Computed values

AlBr₂Cl (P1, triclinic) by HSE06+D3(BJ) => computed min. direct gap 5.255 eV
IrLiNbTl (F4̄3m, cubic) by HSEsol => computed min. direct gap 1.547 eV